Simulation summary

PET-OMAD-S+D3(BJ) (machine-learned potential) run on 1T-HfSe2 (P-3m1), -1.6% uniaxial strain along [11-20] finished: E(ε) − E(0) = 1.818 meV/atom, uniaxial tensile stress (negative in compression) = -1.628 GPa
MACE-MPA-0 (machine-learned potential) run on ordered Sr0.8Ba0.2O (I4/mmm) (remark: without LO-TO splitting) finished: highest-frequency Γ mode without LO–TO splitting = 417 cm-1
SevenNet-0 (machine-learned potential) run on TaNa3SeS3 (Cm) finished: formation energy per atom = -1.09 eV per atom
HSE run on chalcopyrite InLiTe2, (110) in-plane biaxial strain of +1.6% finished: calculated minimum direct energy gap = 2.181 eV; vs experiment: unstrained InLiTe2 (chalcopyrite, I-42d): band gap = 1.46 eV
GGA-PBEsol run on InAlMgS4 (P222) finished: longitudinal acoustic velocity (polycrystalline average) = 4.704 km s⁻¹, transverse sound velocity v_t of the polycrystalline aggregate = 2.499 km s⁻¹, Debye temperature derived from elastic moduli = 292.1 K
r²SCAN run on BiNa3Se4 (I-42m) finished: V/N = 33.8 Å3/atom
GGA-PBEsol run on ordered AlP0.6As0.4 (R3m), (0001) in-plane biaxial strain of +1.2% finished: E(ε) − E(0) = 3.220 meV/atom, average in-plane stress (tensile positive) = 2.030 GPa
PET-OMAD-S (machine-learned potential) run on Ni2B (I4/mcm), [001] axis strained uniaxially by -2.4% (remark: without LO-TO splitting) finished: highest-frequency Γ mode without LO–TO splitting = 494 cm-1